First-principles data

formula  symmetry  case  theory  remark  result
GaN(0001) with 75 % F coverage relative to top-layer Ga  -  etch step *GaF2 + *N + HF(g) + H2O(g) → *GaF2-F + *N-H + H2O(g), where F is shared with Ga (HF splitting its H-F bond over GaF2 and N, with H2O as the proton's relay), lateral cell area of 1.05 nm²  r2SCAN+rVV10  not checked against measurements; other bonds change too; the polar slab has an unscreened field  ΔE$_{rxn}$ (separated reactants → separated products) -0.97 eV
beta-Ga2O3  C2/m  Hf on Ga's site next to Mg on Ga's site, charge +1, spin 1/2, on the Ga site with 6 O at a mean 2.00 Å and the Ga site with 6 O at a mean 2.00 Å, about C1 symmetry, nucleus: Ga with 4 O at 1.81 to 1.92 Å, 1.92 Å from the atom with the most spin  HSE  -  C$_{Q}$(⁶⁹Ga) 34.2 MHz; η 0.24; spin-up minus spin-down electron count in the atom's Voronoi cell -0.005 electrons; spin-up minus spin-down s occupation in the atom's PAW sphere -0.004 electrons; net p-electron spin within the atom's projector augmented-wave sphere -0.010 electrons; integrated d spin density inside the atomic PAW sphere 0.005 electrons
GB diffusion of Al in fcc Cu, Σ9 (221)[1-10] symmetric tilt boundary  -  -  RPBE  the same calculation in r2SCAN missed its lab check  energy of substitutional Al above the most favourable Al configuration there 0.00 eV; energy of the Al_Cu–V_Cu pair relative to the most stable Al state there 0.46 eV; relative energy of the Al interstitial or interstitialcy, referenced to the most stable Al state there 0.85 eV
an O vacancy near the interface of amorphous HfO2 on amorphous SiO2  -  0.6 Å into the amorphous HfO2 from interface 2, total charge 0, reaction: the O vacancy + H2 → 2 H on its cations  HISS  one path at one site in one model; not checked against measurements  forward energy barrier 0.54 eV; activation energy for the reverse reaction, E$_{a}$,r 2.42 eV; total-energy change from initial to final state -1.88 eV
Si0.5Ge0.5(100)-(2×1), with one H on each dimer atom, then modified (added HCl: 3.3 per nm²)  -  recoil ejection of GeHSiCl3 from the surface, kick along the outward normal to the group GeHSiCl3 as a whole, which has 1 Ge-Ge and 1 Ge-Si bonds to the surface and whose Ge lies 3.46 Å below the highest atom, 1.22 nm² cell at 0 K, one trajectory after a recoil of 9.963 eV  r2SCAN molecular dynamics  -  backward pull on the GeHSiCl$_{3}$ unit 178.99 fs into the trajectory 0.15 eV/Å
MgZnSe$_{2}$  P-4m2, no. 115  Au substituting for Zn (Au$_\text{Zn}$), atomically ordered alloy  DD-RSH-CAM  this method missed its lab check  highest stable defect charge state 1 e; minimum stable charge q$_{min}$ -1 e
amorphous La2Si2O7  -  reaction La-O + CH3OH → La-OCH3 + H-O of one molecule with one La-O bond, lowest found in a search over such bonds  PBE0-D3(BJ) on r2SCAN+rVV10 geometries  barely checked against measurements; a learned potential made the glass; probably about 0.2 eV too low, to judge by coupled cluster on molecules; the search is unsure in glasses with a metal; the molecule may have easier ways to react  TS energy (relative to the isolated molecule and bare glass) -0.55 eV
a-Al$_{3}$O$_{3}$N  -  reaction Al-O + HBr → Al-Br + H-O of one molecule with one Al-O bond, one representative bond, length 1.84 Å, reacting Al center with 4 O and 1 N neighbors, departing O with 3 Al at 95° and 122° relative to the bond  PBE0-D3(BJ) on r2SCAN+rVV10 geometries  a learned potential made the glass; the attacked bond doesn't fully break  calculated band gap E$_{g}$ at Γ for the transition structure 5.31 eV; calculated Γ-point band gap of the product supercell 5.06 eV
a-TiSi$_{2}$O$_{6}$  -  one CH4 molecule, at one cell's bottleneck, in a ring of 1 Ti, 5 Si and 6 O atoms, centred 1.81 Å from the nearest atom of the undisturbed glass, closest contact H to O 2.07 Å, at the transition state  r2SCAN+rVV10  a learned potential made the glass  total Bader charge of the molecule 0.01 e; maximum bond length in the molecule 1.089 Å; max. glass-atom displacement 0.79 Å; glass strain energy 0.80 eV
RuTi  Pm-3m, no. 221  Nb substituting for Ti (Nb$_\text{Ti}$), element-rich limits at μ$_{i}$ = μ$_{i}$(pure element) or where a vacancy formation energy reaches zero, other compounds neglected  PBEsol on r2SCAN geometries  not checked against measurements  solution energy of Nb under Ru-rich conditions, relative to bulk Nb -0.52 eV; solution energy of Nb under Ti-rich conditions, relative to bulk Nb 0.99 eV
substitutional Ir on one Si site 2.5 Å below the Si-terminated (112) surface of tetragonal WSi$_{2}$  -  -  rev-vdW-DF2  this method missed its lab check on pure metals  Ir_Si defect formation energy with chemical potentials from solid Ir and solid Si 1.56 eV; seg. energy (ref. like site at depth 4.4 Å, negative favors this site) -0.73 eV
nickel at the symmetric [1-10] tilt boundary Σ3 (112) of fcc rhodium  -  substituted for Rh, areal solute concentration 2.83 atoms/nm²  r²SCAN  -  closest Ni-Rh approach 2.54 Å; Bader charge of the Ni solute 0.22 e; Δδ$_{n}$ (normal expansion, relative to clean GB) -0.06 Å
SiO$_{2}$ on biaxially strained Si$_{0.5}$Ge$_{0.5}$(001) (in-plane lattice constant of Si)  -  Si dangling bond (backed by two Si and one Ge, a model of the Pb1 centre) near the interface, 1.0 Å into the Si0.5Ge0.5 from interface 1, total charge -1, reaction: Si-H + H in a bond of the channel → bare Si + H2  r²SCAN  one path at one site in one model; the bonds that change differ from those named; the same calculation in HSE06 missed its lab check  energy of the initial state relative to the neutral dangling bond alone, H2 in the gas and an electron at the conduction edge of Si0.5Ge0.5 -0.11 eV; energy of the transition state relative to the neutral dangling bond alone, H2 in the gas and an electron at the conduction edge of Si0.5Ge0.5 1.03 eV
Li and Zr co-doped wurtzite GaN (8.33% and 16.7% of cation sites, respectively)  -  fully relaxed, single Ga$_{36}$Zr$_{8}$Li$_{4}$N$_{48}$ SQS  HSE06 on r2SCAN+rVV10 geometries  this method missed its lab check  calculated electronic band gap (counting any defect levels) 2.37 eV
a-GeO$_{2}$  -  reaction Ge-O + HBr → Ge-Br + H-O of one molecule with one Ge-O bond, product state for one 1.74 Å Ge–O bond chosen for a low-energy transition state, attacked Ge bonded to 4 O, leaving O bonded to 2 Ge with a bond angle of 131°  r2SCAN+rVV10  a learned potential made the glass; the attacked bond doesn't fully break  Bader effective charge of the Ge being attacked 2.35 e; leaving O Bader charge -1.31 e; Bader charge on the Br atom of the molecule -0.48 e; AIM charge on the hydrogen atom being transferred 0.68 e
decomposition of surface-bound CH$_{2}$CHCCH to surface-bound CHCHCCH and hydrogen adatom on Ir(100)  -  -  RPBE//rev-vdW-DF2  not checked against measurements  reaction energy E$_{rxn}$, non-interacting separate adsorbates -0.21 eV
zinc-blende SiC  -  Si on the C site (Si$_\text{C}$), total magnetic moment 1 μB for q = +1 and 0 μB for q = 0  DD-r2SCAN  -  (+1/0) level relative to the valence band maximum 0.47 eV; (+1/0) level's depth below the conduction band minimum 2.14 eV
a-Ti$_{36}$Al$_{54}$O$_{10}$  -  melt-quench model  LDA on PBEsol geometries  a learned potential made the glass  DOS at E$_{F}$ 0.63 states/(eV atom)
ZnSe (F-43m) with a substitutional indium concentration of 1.4×10²¹ cm⁻³ (6.25% of the zinc sublattice)  -  without spin-orbit coupling, periodic arrangement of neutral dopant atoms, undoped bulk r2SCAN cell dimensions  TASK on r2SCAN geometries  not checked against measurements; its carriers are neither clearly free nor bound  magnetic moment per dopant atom 1 Bohr magnetons; local magnetic moment of In 0.19 Bohr magnetons; magnetic moment on the nearest neighbors of In 0.34 Bohr magnetons
ScAl  Pm-3m, no. 221  Mo diffusion by exchange with a vacancy, on the Al sublattice, in a pair with one Al vacancy  RPBE on r2SCAN geometries  not checked against measurements  solute–vacancy binding energy (positive = attractive) -0.13 eV
Ni(CH$_{3}$)Cl + Al(CH$_{3}$)$_{3}$ → Ni(CH$_{3}$)$_{2}$ + Al(CH$_{3}$)$_{2}$Cl (gas-phase ligand exchange)  -  -  r2SCAN-D4//ωB97X-D3(BJ)  not checked against measurements; a ground state's spin is unsure  ΔH of reaction at 298 K -8.4 kJ/mol
amorphous mixed oxide of indium, gallium and zinc in the atomic proportions 3:2:1  -  O atom (bonded to 2 In and 1 Ga; 2.67 Å from the defect) at an O vacancy (charge +2; the missing O was bonded to 2 In and 1 Ga; nearest metals Ga at 2.3 Å, In at 2.5 Å, In at 2.6 Å, Zn at 2.9 Å and In at 3.1 Å)  r²SCAN  not checked against measurements; a learned potential made the glass; without the cell's charged background, about 0.2 eV higher per unit of positive charge; with the core hole its sign may differ  initial-state chemical shift of the O 1s binding energy from its mean in the defect-free film -0.04 eV; change in the atom's initial-state O 1s binding energy on introducing the defect -0.03 eV
monoclinic HfO2  P21/c  N on O's site next to Ti on Hf's site, charge 0, spin 1/2, on the O site with 3 Hf at a mean 2.08 Å, about C1 symmetry, nucleus: Ti with 6 O at 1.87 to 2.29 Å and 1 N at 1.95 Å, part of the defect, 1.95 Å from the atom with the most spin  HSE  transition-metal guests' couplings missed their lab check; this charge is never the stable one  ⁴⁷Ti isotropic hyperfine coupling constant 4.36 MHz; axial component of the ⁴⁷Ti hyperfine tensor, (A∥ − a$_{iso}$)/2 -0.39 MHz
amorphous In-Ga-Zn oxide (In:Ga:Zn = 3:1:1)  -  Ga atom (with a share of the trapped electrons; neighbours O at 1.90, 1.91, 2.09 and 2.21 Å; nearest metal In at 2.65 Å; 1.59 Å from the defect) at an O vacancy (charge 0; the missing O was bonded to 1 In and 2 Ga; nearest metals In at 1.5 Å, Ga at 1.6 Å, Ga at 2.4 Å, Zn at 2.7 Å and In at 3.4 Å)  r2SCAN ΔSCF  not checked against measurements; a learned potential made the glass  ΔE$_{B}$(Ga 2p) with respect to the pristine-film Ga average 0.14 eV